DFT results

## low-density amorphous InGaZnO4 (5.24 g/cm³), H atom (neighbours Ga at 1.53 Å (which has 3 O); nearest O at 2.36 and 2.53 Å) at an O vacancy holding one H (charge -1; as H on metal; the missing O was bonded to 2 In and 1 Ga; nearest metals In at 1.6 Å, In at 2.0 Å, In at 2.9 Å, In at 3.5 Å and Ga at 3.5 Å)
r2SCAN meta-GGA results
remark: such values missed their lab check, which had only other elements; a learned potential made the glass; metals trap two of the electrons, and in HSE06 such forms are almost never as stable as charge +1
C_Q (e²qQ/h) of ²H: 0.086 MHz
η (EFG): 0.09